(2×1)-reconstructed Ge(100) surface with each dimer atom capped by one H, surface Ge atom (bonded to 3 Ge, and to Zr of the adsorbate; 0.2 Å above the adsorbate-free surface's top heavy atom) beside the adsorbed product of the step Ge-H* + Zr(NMe2)4 → Ge-Zr(NMe2)3* + HNMe2, at a coverage of 0.78/nm²
functional: r²SCAN ΔSCF on r²SCAN+rVV10 geometries
remark: its lab check passed, but had no case like this; a 3p hole stands in for the 3d one; the product may have lower forms
Ge 3d5/2 binding energy (referenced to the vacuum level of the adsorbate-free surface, calibrated to one measured line): 33.28 eV
Ge 3d5/2 core-level shift with respect to the substrate line: -0.38 eV
initial-state contribution to the Ge 3d5/2 core-level shift relative to the substrate peak: -0.42 eV
Ge 3d5/2 XPS shift due to final-state effects, measured from the substrate's own peak: 0.04 eV